{"compound": "P diffusion along the (21-31) twin boundary in hcp Ru", "method": "RPBE", "remark": "the same calculation in r2SCAN missed its lab check", "Em of the P interstitial/interstitialcy along [-12-1-3] [eV]": 1.38, "migration barrier of the P interstitial or interstitialcy (in the plane, perpendicular to [-12-1-3]) [eV]": 2.04}
{"compound": "m-HfO2(-111) chlorinated to 9.2 Cl per nm²", "system": "ligand transfer Cl* + Si(CH3)3(NMe2) → NMe2* + SiCl(CH3)3, which hands NMe2 to a top Hf atom (originally bonded to 4 O and 3 Cl), 1.31 nm² surface cell", "method": "rev-vdW-DF2//r2SCAN+rVV10", "remark": "r2SCAN+rVV10 missed its lab check on barriers; a far lower form of the product probably exists; a higher saddle may lie on the way; includes the strain of a crowded layer", "reverse activation barrier relative to the adsorbed products [eV]": 1.21}
{"compound": "clean GaAs(110) surface", "system": "reaction GeH4(g) → GeH3* + H* (dissociative adsorption; GeH3 goes to the Ga atom and H to the As atom) at two bonded surface atoms (bare Ga and bare As), 1.35 nm² surface cell", "method": "transition-state theory on RPBE//r2SCAN+rVV10", "remark": "r2SCAN+rVV10 missed its lab check on barriers", "log10 r (r in s⁻¹ per free site), from the gas phase at 1 Torr and 400 °C": -6.5, "log10 r (r in s⁻¹ per free site), from the gas phase at 1 Torr and 550 °C": -4.6, "log10 r (r in s⁻¹ per free site), from the gas phase at 1 Torr and 700 °C": -3.2}
{"compound": "anatase TiO2(001) with 10.9 HCl per nm² adsorbed on the clean surface", "system": "reaction HCl(g) → HCl(surface, split or whole), 1.28 nm² surface cell", "method": "r2SCAN+rVV10", "remark": "not checked against measurements; a rebuilt layer, which a real surface needn't reach; the starting surface has a lower form", "integral reaction energy at this coverage, averaged from zero coverage [eV]": -1.00, "average reaction energy from 7.0 per nm² to this coverage [eV]": -0.48}
{"compound": "SiO2 on the polar faces of 4H-SiC", "system": "Si vacancy with added 2 H (charge 0; 3.0 Å into the 4H-SiC from the interface at the Si face (0001) of 4H-SiC; nearest its centre are H at 0.9 Å, H at 0.9 Å and C at 1.9 Å) in a stack", "method": "PBEsol on HSE06 geometries", "remark": "atoms' shifts narrowly missed their lab check; one small model of the interface", "defect-induced initial-state ΔEB(C 1s) for one atom at a distance of 3.5 Å from the defect center [eV]": 0.04, "defect-induced initial-state ΔEB(C 1s) for one atom at a distance of 3.7 Å from the defect center [eV]": 0.01}
{"compound": "the reaction AlH(CH3)* → AlH* + CH3* on Al-terminated Ni2Al3(10-11)", "method": "harmonic transition-state theory on rev-vdW-DF2", "remark": "this method missed its lab check on barriers", "decadic logarithm of the forward rate coefficient in s⁻¹ at 200 °C": 6.3, "decadic logarithm of the forward rate coefficient in s⁻¹ at 300 °C": 7.3, "decadic logarithm of the forward rate coefficient in s⁻¹ at 400 °C": 8.0, "common logarithm of the rate constant of the back reaction in s⁻¹ per site, at 300 °C and unit coverages": 6.4}
{"compound": "gaseous PFCl2", "system": "name: dichlorofluorophosphine", "method": "binary-encounter-Bethe (BEB) theory on G0W0 levels//ωB97X-D3(BJ)", "remark": "not checked against measurements", "total ionisation cross section σ_ion for 12 eV electrons [Å²]": 0.124, "total ionisation cross section σ_ion for 15 eV electrons [Å²]": 1.18, "total ionisation cross section σ_ion for 20 eV electrons [Å²]": 3.48, "total ionisation cross section σ_ion for 30 eV electrons [Å²]": 6.91, "total ionisation cross section σ_ion for 50 eV electrons [Å²]": 9.85, "total ionisation cross section σ_ion for 70 eV electrons [Å²]": 10.5}
{"compound": "Al(111) with adsorbed NO and no other surface species or termination layer", "system": "coverage 0.91 per nm², reacted: split into N (on Al) and O (on Al), 1 N-O bond opened", "method": "r2SCAN+rVV10", "remark": "this method missed its lab check; other products may be lower", "energy of reactive adsorption from the gas phase, negative for exothermic adsorption [eV]": -7.28}
{"compound": "a-Al3O3N", "system": "reaction Al-O + NH3 → Al-NH2 + H-O of one molecule with one Al-O bond, at one 1.78 Å bond picked for a low transition state and for a low product, with the attacked Al bonded to 4 O and 1 N, and the leaving O to 3 Al at angles of 131° and 134° to the bond", "method": "r2SCAN+rVV10", "remark": "this method missed its lab check on reaction energies; a learned potential made the glass; other bonds change too; the search is unsure in glasses with a metal; the attacked bond doesn't fully break", "reaction energy relative to the gas-phase molecule and the pristine glass (negative = exothermic) [eV]": 0.06}
{"compound": "a-In-Ga-O (cation ratio In:Ga = 2:1)", "system": "O atom (bonded to 1 In and 2 Ga at 1.85 to 2.26 Å), no defects, quench #3", "method": "HSE06 on r2SCAN geometries", "remark": "such values missed their lab check; a learned potential made the glass", "¹⁷O quadrupolar coupling constant C_Q [MHz]": 3.16}
{"compound": "F⁻-induced Si-Ge bond rupture with NH4⁺ present in the SiH2(OH)-GeH3 cluster model of SiGe in aqueous media", "system": "3 extra explicit H2O, [preassociated etchant] = 1 M, associative mechanism", "method": "PBE0-D3(BJ)/SMD//B3LYP-D4", "remark": "this method missed its lab check", "G(reactant complex) − G(separated reactants) at 25 °C [kJ mol⁻¹]": 12.2, "G_rel of the 1st TS (forming Si–F bond, 25 °C, zero at separated reactants) [kJ mol⁻¹]": 41.1, "ΔG(INT1, adduct) at 25 °C relative to separated reactants [kJ mol⁻¹]": 30.8, "ΔG_TS2 relative to the free reactants (Si-Ge breaking, T = 25 °C) [kJ mol⁻¹]": 42.6, "relative Gibbs energy ΔG of INT2 (bond cleaved, incoming group bound to the central atom, 25 °C, separated reactants as zero) [kJ mol⁻¹]": 27.5, "Gibbs free energy of TS3 (H transfer) relative to the separated reactants at 25 °C [kJ mol⁻¹]": 24.4}
{"compound": "amorphous InGaZnO_x (In/Ga/Zn molar ratio 1/4/1)", "system": "Ga atom (with a share of the trapped electrons; neighbours O at 1.88, 1.95 and 1.95 Å; nearest metal In at 3.01 Å; 1.35 Å from the defect) at an O vacancy (charge 0; the missing O was bonded to 1 In and 2 Ga; nearest metals Ga at 1.3 Å, In at 1.9 Å, Ga at 2.0 Å, Zn at 3.3 Å and Ga at 3.4 Å)", "method": "HSE06 ΔSCF on r2SCAN geometries", "remark": "not checked against measurements; a learned potential made the glass", "core-electron binding energy shift ΔCEBE of Ga 2p from the Ga mean in the defect-free film [eV]": -0.44}
{"compound": "2H-AlN", "system": "silicon dopant on an aluminum site adjacent to a titanium dopant on an aluminum site, charge 0, spin 1, about C1 symmetry, nucleus: Ti with 4 N at 2.06 to 2.18 Å, part of the defect and with the most spin", "method": "r2SCAN on HSE06 geometries", "remark": "transition-metal guests' couplings missed their lab check; much of the isotropic part may be the PAW potential's error; the orbital term is left out, and may be large; in a test radical the isotropic part was over 25% off the all-electron value", "⁴⁷Ti isotropic hyperfine coupling constant [MHz]": 13.2}
{"compound": "hexagonal La2O3", "space_group": "P-3m1", "system": "N on O's site, net spin 0 μB at charge +1 and 1 μB at charge 0, in a metastable form at charge +1", "method": "DD-r2SCAN", "remark": "one charge is never the lowest (negative U); a lower electronic state was found; the carrier changes its orbital on the way; one vibration describes it poorly; the host also self-traps holes; such barriers missed their lab check, and real ones can be far lower", "hole capture barrier from Marcus theory (initial charge state 0) [eV]": 0.13}
{"compound": "beta-Ga2O3", "space_group": "C2/m", "system": "S on O's site, threefold (two octahedral Ga neighbors) O site, charge +2, S relaxed off the site, no free-carrier scattering, 1e20 defects/cm³, 300 K, relaxation-time approximation", "method": "HSE06 (partly with r2SCAN force constants) + T-matrix and Boltzmann transport", "remark": "the same calculation in r2SCAN missed its lab check on dopants that give free carriers; the defect's scattering is probably a little low", "upper cutoff frequency for 50% of the cumulative phonon thermal conductivity [THz]": 2.0, "phonon MFP at 50% thermal conductivity accumulation [nm]": 81}
{"compound": "polar o-HfO2 with 12.5% of the cations replaced by Al and 3.12% of the O sites left vacant as compensation", "system": "biaxially strained (-2%) (111) film, single Hf28Al4O62 SQS, coherent polarization reversal, O-crossing path through Pbcm (cation planes traversed)", "method": "r2SCAN+rVV10", "remark": "not checked against measurements; a more distorted form of the stress-free polar phase is lower", "polarisation switching barrier [meV per formula unit]": 146.8, "ΔE between final and initial polarization states, E_final − E_initial, with dopants kept on their original sites [meV per formula unit]": -2.9, "half of the polarisation reversal 2P_s along the c-axis [μC cm⁻²]": 81.8, "out-of-plane spontaneous polarization [μC cm⁻²]": 48.8}
{"compound": "MgO", "space_group": "Fm-3m", "system": "B on Mg's site next to interstitial H, charge +1, spin 1/2, about Cs symmetry, nucleus: O with 1 B at 1.51 Å and 5 Mg at 2.10 to 2.38 Å, 1.51 Å from the atom with the most spin, mean of 2 alike", "method": "DD-PBE0 on HSE06 geometries", "remark": "this charge is never the stable one", "¹⁷O isotropic hyperfine coupling constant [MHz]": -42.8, "axial component of the ¹⁷O hyperfine tensor, (A∥ − A_iso)/2 [MHz]": -9.44, "¹⁷O CQ [MHz]": -4.42, "spin-up minus spin-down electron count in the atom's Voronoi cell [electrons]": 0.054}
{"compound": "Zn2SnO4 (P4122) with 6.25% of the Zn sites occupied by Al (1.5×10²¹ cm⁻³)", "system": "charge-neutral periodic doping, site bonded to 6 oxygen atoms, cell fixed to the undoped r2SCAN lattice, dopant site symmetry 2, no spin-orbit interaction", "method": "TASK on r2SCAN geometries", "remark": "the same calculation in HSE06 missed its lab check", "band-filling shift of the absorption edge for as many electrons in the rigid bands of the dopant-free host [eV]": 1.284, "rigid-band conductivity effective mass of the pure host at the same free-electron density [m0]": 0.487, "unscreened intraband plasma energy ħω_p of the dopant-free host with the Fermi level rigidly shifted to the same electron density [eV]": 2.09}
{"compound": "InGaZnO4:Pb (R3m, 11.1% substitution on the Ga site, [Pb] = 1.4×10²¹ cm⁻³)", "system": "crystalline, separate Ga and Zn layers, periodic dopants (q = 0), undoped r2SCAN cell, w/o SOC", "method": "DFT (r2SCAN)", "remark": "not checked against measurements; its carriers are neither clearly free nor bound", "calculated band center of the majority-spin Pb s states within the gap relative to E_VBM [eV]": 1.45, "calculated bottom of the majority-spin Pb s level in the gap above the valence band edge [eV]": 1.33, "calculated top of the majority-spin Pb s level in the gap above the valence band edge [eV]": 1.54, "majority-spin in-gap Pb s level occupation [%]": 96, "localisation on Pb of the majority-spin Pb s defect level in the gap [%]": 33}
{"compound": "Mg in place of Ga paired with Hf in place of Ga at the 180° domain wall on (21-30) in wurtzite GaN", "system": "an IDB* with a kink every 2½ cells, whose step moves those kinks, charge 0, defect at (0.333, 0.667, 0) and (-0.667, -0.333, 0) of the non-polar parent's cell, one defect per 87 Å² of wall", "method": "LDA on r2SCAN+rVV10 geometries", "remark": "not checked against measurements", "Ea for domain-wall motion past the defect (overall, easy direction) [eV]": 1.286, "highest overall energy barrier for domain-wall motion past the defect in the harder direction [eV]": 1.351, "energy barrier for moving the defect-free domain wall over the same wall area [eV]": 1.146}
{"compound": "gaseous Pt(MeCp)Me3", "system": "name: trimethyl(methylcyclopentadienyl)platinum", "method": "G0W0@ωB97X-D3(BJ)//ωB97X-D3(BJ)", "remark": "not checked against measurements", "binding energy of the occupied level numbered 13 from the HOMO, degenerate sets counted once [eV]": 14.9, "binding energy of the occupied level numbered 14 from the HOMO, degenerate sets counted once [eV]": 17.0, "binding energy of the occupied level numbered 15 from the HOMO, degenerate sets counted once [eV]": 17.9, "binding energy of the occupied level numbered 16 from the HOMO, degenerate sets counted once [eV]": 18.3, "binding energy of the occupied level numbered 17 from the HOMO, degenerate sets counted once [eV]": 21.1, "binding energy of the occupied level numbered 18 from the HOMO, degenerate sets counted once [eV]": 21.7}
{"compound": "amorphous InGaZnO_x (In/Ga/Zn molar ratio 1/3/6)", "system": "O atom (bonded to 1 In, 1 Ga and 1 Zn; 3.15 Å from the defect) at interstitial H (charge -1; as H on metal; nearest metals Zn at 1.7 Å, Ga at 1.9 Å, Ga at 2.8 Å, In at 2.8 Å and Zn at 2.9 Å)", "method": "DFT (r2SCAN)", "remark": "not checked against measurements; a learned potential made the glass; usually not the lowest form at this charge; without the cell's charged background, about 0.2 eV higher per unit of positive charge; with the core hole its sign may differ", "initial-state O 1s binding energy relative to the average for oxygen in the defect-free film [eV]": -0.34, "change in the atom's initial-state O 1s binding energy on introducing the defect [eV]": 0.01}
{"compound": "α-cristobalite SiO2(101) with 4.9 single silanols per nm²", "system": "band of the rock of CH3 bonded to Si (mixed with the antisymmetric Si-C stretch of CH3 bonded to Si; the 2nd highest in wavenumber of 3 such; 2 modes per cell) at the reacting site before the step O-SiMe3* + BCl3 → O-BCl2* + SiMe3Cl (earlier: SiMe3(NMe2) binds at O-H and loses NMe2 as HNMe2), 1.6 nm² cell", "method": "r2SCAN+rVV10", "contribution of the assigned motion to the band [%]": 58}
{"compound": "initially bare Ge(100), with buckled dimers (p(2×2)), after adsorbing 3.1 I per nm²", "system": "1.28 nm² cell", "method": "r2SCAN+rVV10", "q_I from Bader charge analysis, averaged over added I with 1 Ge in the first coordination shell [e]": -0.32, "mean I-Ge bond length for added I bonded to 1 Ge [angstrom]": 2.538}
{"compound": "zincite (ZnO)", "system": "copper dopant on a zinc site adjacent to a nitrogen dopant on an oxygen site, charge +3, spin 1/2, about Cs symmetry, nucleus: Cu with 2 O at 1.81 Å and 1 N at 1.88 Å, part of the defect, 1.88 Å from the atom with the most spin", "method": "hybrid DFT (HSE06)", "remark": "not checked against measurements; may be spin-contaminated", "⁶³Cu NQCC (eQV_zz/h) [MHz]": -66.7, "asymmetry of the EFG tensor": 0.23}
{"compound": "amorphous Ni50Zr50 with one Zr atom replaced by V", "system": "unweighted average over sites", "method": "PBEsol on r2SCAN geometries", "remark": "the same calculation in r2SCAN missed its lab check; a learned potential made the glass; only 1 site gave a value; sites were chosen for an easy hop of the host's atom", "activation energy of the vacancy hop relative to that of Zr itself (difference in barriers minus vacancy binding) [eV]": 0.61}
{"compound": "a-Ga-Zn-O (cation ratio Ga:Zn = 1:5)", "system": "Zn atom (bonded to 5 O; to 4 O without the defect; 3.57 Å from the defect) at an O vacancy (charge +2; the missing O was bonded to 1 Ga and 2 Zn; nearest metals Ga at 1.8 Å, Zn at 2.1 Å, Zn at 2.5 Å, Zn at 3.2 Å and Zn at 3.6 Å)", "method": "DFT (r2SCAN)", "remark": "such values missed their lab check; a learned potential made the glass", "C_Q(⁶⁷Zn) [MHz]": -23.5, "asymmetry ηQ of the quadrupole coupling tensor": 0.78}
{"compound": "amorphous Ga-Zn oxide (Ga:Zn = 1:1)", "system": "Ga atom (bonded to 4 O; 3.35 Å from the defect) at an O vacancy (charge +2; the missing O was bonded to 1 Ga and 3 Zn; nearest metals Ga at 2.2 Å, Zn at 2.7 Å, Zn at 2.8 Å, Zn at 2.8 Å and Zn at 3.1 Å)", "method": "DFT (r2SCAN)", "remark": "such values missed their lab check; a learned potential made the glass; includes a lasting rearrangement of the glass", "⁷¹Ga QCC (C_Q) [MHz]": 9.8, "asymmetry ηQ of the quadrupole coupling tensor": 0.74}
{"compound": "product complex of the gas-phase silylation TaH3Cp2 + SiH4 → TaH3(SiH3)Cp + CpH", "system": "multiplicity = 1", "method": "ωB97X-D3(BJ)", "Ta–C distance (bond broken in the reaction) [angstrom]": 2.28, "Ta-C Mayer bond order (bond broken by the reaction)": 2.40, "H–Si distance (bond broken in the reaction) [angstrom]": 2.99, "H-Si Mayer bond order (bond broken by the reaction)": 0.00, "Ta-Si internuclear distance for the bond formed in going from reactants to products [angstrom]": 2.70, "Mayer bond order of the Ta–Si bond formed in the reaction": 0.46}
{"compound": "Ta-site Bi in amorphous Ru50Ta50", "system": "unweighted average over sites", "method": "DFT (r2SCAN)", "remark": "not checked against measurements; a learned potential made the glass; only 2 sites gave a value; sites were chosen for an easy hop of the host's atom", "vacancy binding energy, Eb, with a neighbouring Ta vacancy (positive if attractive) [eV]": 0.41, "activation barrier for a jump into an adjacent vacant Ta site [eV]": 0.20}
{"compound": "Al3 Hf1", "space_group": "I4/mmm, No. 139", "system": "free-standing (001) slab, 0.66 nm thick,, D022-ordered, 3-monolayer slab, Al termination at both surfaces, T = 300 K, current parallel to [010]", "method": "PBEsol on rescaled r2SCAN geometries", "remark": "not checked against measurements", "Sharvin conductance per unit width [G₀/nm]": 5.01, "ballistic conductance normalised to cross-sectional area [×10¹⁵ S/m²]": 0.585, "ballistic conductance per unit area normalised by its bulk value": 1.12, "conductivity ratio σ/σ_bulk assuming equal, constant relaxation times": 0.907}
{"compound": "Ta", "space_group": "Im-3m, No. 229", "system": "substitutional Al (Ta site) at the mixed-character 1/2⟨111⟩ dislocation with 71° between line and Burgers vector, 1/2⟨111⟩(110) slip system, dislocation line along ⟨111⟩, one defect every 8.5 Å along the dislocation", "method": "r2SCAN on PBEsol geometries", "remark": "this method missed its lab check", "binding energy to the dislocation (positive = attractive) [eV]": 0.60}